Computed values

We ran DFT-r2SCAN on Al₂B₃P₄As in R3m and found that its unit-cell parameter a is 3.492 Å, its c lattice constant is 43.87 Å, its mass density is 3.067 g/cm³, its average nearest-neighbor distance is 2.087 Å, its shortest bond length from Al to its first coordination sphere is 2.249 Å and its maximum first-shell bond length around aluminum is 2.373 Å.

When MoCo₂NiSi₅ in Cm (uniaxially strained by +0.5% along [001]) is calculated with DFT-r2SCAN, the unit-cell parameter a is 12.73 Å, the b is 3.796 Å, the c lattice constant is 5.442 Å, the mass density is 5.767 g/cm³, the average nearest-neighbor distance is 2.316 Å and the shortest bond length from Ni to its first coordination sphere is 2.307 Å.

We ran DFT-r2SCAN on MnNi₅Ga₄ in P4/mmm (at a pressure of 10 GPa) and found that its unit-cell parameter a is 2.856 Å, its c lattice constant is 13.99 Å, its mass density is 9.127 g/cm³, its average nearest-neighbor distance is 2.450 Å, its shortest bond length from Ni to its first coordination sphere is 2.436 Å and its maximum first-shell bond length around nickel is 2.868 Å.

When ZrTaSn₂S₈ in P2/m (biaxial ε∥ = +1.2%, (100) plane) is calculated with r2SCAN+D3(BJ), the unit-cell parameter a is 8.578 Å, the b is 3.626 Å, the c lattice constant is 8.833 Å, the mass density is 4.649 g/cm³, the average nearest-neighbor distance is 2.517 Å and the shortest bond length from Ta to its first coordination sphere is 2.443 Å.

We ran DFT-PBEsol on Fe₅RhPt₂ in I4/mmm (biaxial ε∥ = +2%, (001) plane) and found that its unit-cell parameter a is 5.372 Å, its c lattice constant is 7.134 Å, its mass density is 12.46 g/cm³, its average nearest-neighbor distance is 2.605 Å, its shortest bond length from Fe to its first coordination sphere is 2.605 Å and its maximum first-shell bond length around iron is 2.686 Å.

We ran DFT-HSE06 on CsSrCaO₆I in R3 and found that its unit-cell parameter a is 5.935 Å, its c lattice constant is 16.82 Å, its mass density is 4.694 g/cm³ and its average nearest-neighbor distance is 2.066 Å.

We ran DFT-r2SCAN on Ga₃B₃As₄Sb₂ in P3m1 (biaxial ε∥ = -3.6%, (0001) plane) and found that its unit-cell parameter a is 3.675 Å, its c lattice constant is 19.32 Å, its mass density is 5.768 g/cm³, its average nearest-neighbor distance is 2.250 Å, its maximum first-shell bond length around antimony is 2.518 Å and its lattice strain Δd/d0 of the (0001) planes is 1.966 %.

When In₂Cu₂Hf₂Se₅S in Pm (uniaxially strained by +1.5% along [100]) is calculated with DFT-r2SCAN, the unit-cell parameter a is 8.868 Å, the b is 3.800 Å, the c lattice constant is 9.211 Å, the mass density is 6.527 g/cm³, the average nearest-neighbor distance is 2.612 Å and the shortest bond length from Cu to its first coordination sphere is 2.286 Å.

When Cr4Al11 in P-1 (at 8 GPa) is calculated with DFT-r2SCAN (remark: doubtful: the cells may differ in a second way, such as a distortion that only some of them made, so their differences needn't come from the stated change), the unit-cell parameter a is 4.859 Å, the b is 5.015 Å, the c lattice constant is 8.741 Å, the mass density is 4.145 g/cm³, the average nearest-neighbor distance is 2.458 Å and the shortest bond length from Cr to its first coordination sphere is 2.394 Å.

When PbSi₅ in Fmm2 (at a pressure of 2 GPa) is calculated with DFT-r2SCAN, the unit-cell parameter a is 3.951 Å, the b is 9.523 Å, the c lattice constant is 29.96 Å, the mass density is 4.097 g/cm³, the average nearest-neighbor distance is 2.387 Å and the shortest bond length from Pb to its first coordination sphere is 2.583 Å.

When PbCd₂SnTe₄ in Pmmm is calculated with DFT-r2SCAN, the unit-cell parameter a is 4.428 Å, the b is 6.261 Å, the c lattice constant is 8.871 Å, the mass density is 7.164 g/cm³ and the average nearest-neighbor distance is 3.116 Å.

When C16H12S2 in P21 is calculated with HSE06+D3, the unit-cell parameter a is 9.020 Å, the b is 6.050 Å, the c lattice constant is 11.68 Å, the mass density is 1.401 g/cm³, the average nearest-neighbor distance is 1.199 Å and the lattice angle β of the conventional cell is 93.48 deg.